compound, system, theory, TS distance between the Co and O atoms that become bonded [Å], TS distance between the C and Hf atoms that become bonded [Å], "R(Co-C) in the transition-state geometry, bond broken [Å]", lower bound on ν_imag at the transition state [1/cm]
monoclinic-phase HfO₂(1̄11) with no adsorbates, "reaction CCTBA → CO* + C11H10Co2O5* (dissociative adsorption), 1.31 nm² slab cell", r2SCAN+rVV10, 2.21, 2.89, 1.86, 317